Computed values

| compound | symmetry | case | method | remark | result |
|---|---|---|---|---|---|
| D011 nickel trialuminide | - | for T = 600 K | r2SCAN meta-GGA | metallic, and in good metals electrons carry most of the heat; by r2SCAN, their part is 53 W/(m K) at 300 K; the lattice part leaves out scattering by electrons, so may be too high | lattice thermal conductivity (κ_l) along [100] 2.8 W/m·K; κ_ph ∥ b 3.3 W/m·K; κ_L along c 2.7 W/m·K |
| yttrium borate | P-1, no. 2 | for T = 600 K | r2SCAN meta-GGA | - | cutoff frequency for 50% of the phonon heat transport in 100 nm grains 80 cm⁻¹; cutoff frequency for 90% of the phonon heat transport in 100 nm grains 266 cm⁻¹ |